Compound & Space group & System & Theory & Result \\
\hline
ScSbTe & #139 & neutral V_Sb center, 30-atom cell, from the pure elements & PET-OMat-S (machine-learned potential) & defect formation enthalpy ΔHf 0.00 eV \\
Ni2ZrLaGe2 & #164 & - & DFT (r2SCAN) & average volume per atom 18.4 Å^3/atom \\